DFT results

Task: estimate the r²SCAN result for lanthanum nickel gallium nitride (LaNi$_{2}$GaN) (space group Cmcm, orthorhombic).
Answer: occupation n_4s per Ga atom 1.3, centroid of the occupied Ga 4s PDOS (E$_{F}$ = 0) -6.93 eV, occupation n_4p per Ga atom 2.2, centroid of the occupied Ga 4p PDOS (E$_{F}$ = 0) -2.85 eV, occupation n_2p per N atom 4.0 and centroid of the occupied N 2p PDOS (E$_{F}$ = 0) -3.62 eV

Q: What does r²SCAN give for hafnium ruthenium antimonide (Hf$_{2}$Ru$_{3}$Sb$_{2}$) (space group R3m, rhombohedral)?
A: The occupation n_5d per Hf atom is 3.0, the VBM-referenced center of mass of the occupied Hf 5d partial DOS is -2.97 eV, the occupation n_4d per Ru atom is 7.6, the VBM-referenced center of mass of the occupied Ru 4d partial DOS is -2.71 eV, the occupation n_5s per Sb atom is 1.4 and the VBM-referenced center of mass of the occupied Sb 5s partial DOS is -10.90 eV.

Q: What does r²SCAN+rVV10 give for divanadium pentoxide (space group P1, triclinic)?
A: The occupation n_3d per V atom is 2.9, the VBM-referenced center of mass of the occupied V 3d partial DOS is -3.08 eV, the occupation n_2p per O atom is 4.7 and the VBM-referenced center of mass of the occupied O 2p partial DOS is -2.08 eV.

Task: estimate the r²SCAN result for copper indium zirconium selenide (CuInZrSe$_{3}$) (space group P2$_{1}$/m, monoclinic).
Answer: occupation n_4p per Se atom 4.6 and VBM-referenced center of mass of the occupied Se 4p partial DOS -3.19 eV

Q: What does r²SCAN give for ScHfRuZn (space group P4mm)?
A: The occupation n_3d per Zn atom is 9.9 and the centroid of the occupied Zn 3d PDOS (E$_{F}$ = 0) is -7.27 eV.

Task: estimate the r²SCAN+rVV10 result for AsBa6Br3Rh2 (space group #12).
Answer: occupation n_4p per As atom 4.9, VBM-referenced center of mass of the occupied As 4p partial DOS -0.75 eV, occupation n_4p per Br atom 5.8 and VBM-referenced center of mass of the occupied Br 4p partial DOS -4.35 eV

Q: What does r²SCAN+U give for potassium iron neptunium oxide (K$_{2}$Fe$_{2}$NpO$_{6}$) (space group Cm, monoclinic)?
A: The occupation n_3p per K atom is 6.0, the VBM-referenced center of mass of the occupied K 3p partial DOS is -13.57 eV, the occupation n_3d per Fe atom is 6.1, the VBM-referenced center of mass of the occupied Fe 3d partial DOS is -3.53 eV, the occupation n_6d per Np atom is 1.7 and the VBM-referenced center of mass of the occupied Np 6d partial DOS is -4.82 eV.

Task: estimate the r²SCAN result for the La-Y-Cu compound LaY$_{2}$Cu (space group P4mm, tetragonal).
Answer: occupation n_3d per Cu atom 9.7 and centroid of the occupied Cu 3d PDOS (E$_{F}$ = 0) -3.07 eV

Task: estimate the r²SCAN+U result for calcium magnesium manganese oxide (CaMg$_{30}$MnO$_{32}$) (space group P4/mmm, tetragonal).
Answer: occupation n_3d per Mn atom 5.2, VBM-referenced center of mass of the occupied Mn 3d partial DOS -2.52 eV, occupation n_2p per O atom 5.5 and VBM-referenced center of mass of the occupied O 2p partial DOS -3.71 eV

Task: estimate the r²SCAN result for manganese palladium antimonide (MnPd$_{15}$Sb$_{4}$) (space group P4/mmm, tetragonal).
Answer: occupation n_3d per Mn atom 5.4, centroid of the occupied Mn 3d PDOS (E$_{F}$ = 0) -3.18 eV, occupation n_4d per Pd atom 9.4, centroid of the occupied Pd 4d PDOS (E$_{F}$ = 0) -3.06 eV, occupation n_5s per Sb atom 1.6 and centroid of the occupied Sb 5s PDOS (E$_{F}$ = 0) -10.11 eV

Q: What does r²SCAN+rVV10 give for silver tantalum sulfide (AgTaS$_{3}$) (space group P2$_{1}$/m, monoclinic)?
A: The occupation n_4d per Ag atom is 9.8, the VBM-referenced center of mass of the occupied Ag 4d partial DOS is -3.92 eV, the occupation n_5d per Ta atom is 3.6, the occupation n_3p per S atom is 4.5 and the VBM-referenced center of mass of the occupied S 3p partial DOS is -3.28 eV.

Task: estimate the r²SCAN result for LaMgPdGa2 (space group Imm2).
Answer: occupation n_4s per Ga atom 1.2, centroid of the occupied Ga 4s PDOS (E$_{F}$ = 0) -6.29 eV, occupation n_4p per Ga atom 2.4 and centroid of the occupied Ga 4p PDOS (E$_{F}$ = 0) -2.33 eV

Q: What does r²SCAN+rVV10 give for C$_{12}$H$_{10}$O$_{16}$Tb$_{2}$ (space group P$\bar{1}$, triclinic)?
A: The occupation n_2p per O atom is 4.8 and the VBM-referenced center of mass of the occupied O 2p partial DOS is -3.32 eV.

Task: estimate the r²SCAN result for Hf3PdAl3Ge2 (space group P-62m).
Answer: occupation n_4s per Ge atom 1.2, centroid of the occupied Ge 4s PDOS (E$_{F}$ = 0) -9.97 eV, occupation n_4p per Ge atom 3.0 and centroid of the occupied Ge 4p PDOS (E$_{F}$ = 0) -4.06 eV

Q: What does r²SCAN give for Ba$_{4}$Cu$_{3}$O$_{6}$Se (space group Im$\bar{3}$m, cubic)?
A: The occupation n_5p per Ba atom is 5.9, the centroid of the occupied Ba 5p PDOS (E$_{F}$ = 0) is -12.07 eV, the occupation n_3d per Cu atom is 9.3, the centroid of the occupied Cu 3d PDOS (E$_{F}$ = 0) is -2.86 eV, the occupation n_2p per O atom is 5.2 and the centroid of the occupied O 2p PDOS (E$_{F}$ = 0) is -3.06 eV.

Task: estimate the r²SCAN result for Tl2MoO2F4 (space group Ama2).
Answer: occupation n_2p per O atom 4.6, VBM-referenced center of mass of the occupied O 2p partial DOS -2.15 eV, occupation n_2p per F atom 5.6 and VBM-referenced center of mass of the occupied F 2p partial DOS -2.91 eV

Task: estimate the r²SCAN result for Ti6FeGe2 (space group P-62m).
Answer: occupation n_3d per Ti atom 2.9, centroid of the occupied Ti 3d PDOS (E$_{F}$ = 0) -1.42 eV, occupation n_3d per Fe atom 7.0, centroid of the occupied Fe 3d PDOS (E$_{F}$ = 0) -1.94 eV, occupation n_4s per Ge atom 1.4 and centroid of the occupied Ge 4s PDOS (E$_{F}$ = 0) -9.05 eV

Q: What does r²SCAN give for TiVCo2 (space group P4/mmm)?
A: The occupation n_3d per Ti atom is 3.0, the centroid of the occupied Ti 3d PDOS (E$_{F}$ = 0) is -2.31 eV, the occupation n_3d per V atom is 4.0, the centroid of the occupied V 3d PDOS (E$_{F}$ = 0) is -1.87 eV, the occupation n_3d per Co atom is 7.8 and the centroid of the occupied Co 3d PDOS (E$_{F}$ = 0) is -2.52 eV.

Task: estimate the r²SCAN result for WCrCoIr (space group Pmmm).
Answer: occupation n_5d per W atom 5.0, centroid of the occupied W 5d PDOS (E$_{F}$ = 0) -3.17 eV, occupation n_3d per Cr atom 5.1, centroid of the occupied Cr 3d PDOS (E$_{F}$ = 0) -2.05 eV, occupation n_3d per Co atom 7.8 and centroid of the occupied Co 3d PDOS (E$_{F}$ = 0) -1.99 eV

Task: estimate the r²SCAN result for lanthanum niobium nitride (La$_{2}$Nb$_{2}$N$_{5}$) (space group C2/m, monoclinic).
Answer: occupation n_2p per N atom 4.0 and centroid of the occupied N 2p PDOS (E$_{F}$ = 0) -3.69 eV

Task: estimate the r²SCAN result for Ca2Ir2ZnGa3 (space group Cm).
Answer: occupation n_5d per Ir atom 8.4, centroid of the occupied Ir 5d PDOS (E$_{F}$ = 0) -2.58 eV, occupation n_3d per Zn atom 10, centroid of the occupied Zn 3d PDOS (E$_{F}$ = 0) -7.25 eV, occupation n_4s per Ga atom 1.3 and centroid of the occupied Ga 4s PDOS (E$_{F}$ = 0) -6.57 eV

Q: What does r²SCAN give for the Ba-Sr-Al-Sn compound Ba$_{2}$Sr$_{3}$Al$_{5}$Sn (space group P$\bar{6}$m2, hexagonal)?
A: The occupation n_5p per Sn atom is 4.2 and the centroid of the occupied Sn 5p PDOS (E$_{F}$ = 0) is -1.04 eV.

Q: What does r²SCAN+rVV10 give for C$_{18}$H$_{12}$ClCu$_{2}$N$_{4}$O$_{2}$ (space group Ama2, orthorhombic)?
A: The occupation n_3d per Cu atom is 9.5, the VBM-referenced center of mass of the occupied Cu 3d partial DOS is -1.63 eV, the occupation n_2p per C atom is 2.6, the VBM-referenced center of mass of the occupied C 2p partial DOS is -5.56 eV, the occupation n_2p per O atom is 4.7 and the VBM-referenced center of mass of the occupied O 2p partial DOS is -4.47 eV.

Task: estimate the r²SCAN result for the La-Sc-In compound LaSc$_{5}$In$_{6}$ (space group Immm, orthorhombic).
Answer: occupation n_5d per La atom 2.6, centroid of the occupied La 5d PDOS (E$_{F}$ = 0) -2.12 eV, occupation n_4f per La atom 0.1, centroid of the occupied La 4f PDOS (E$_{F}$ = 0) -1.20 eV, occupation n_3d per Sc atom 1.8 and centroid of the occupied Sc 3d PDOS (E$_{F}$ = 0) -1.61 eV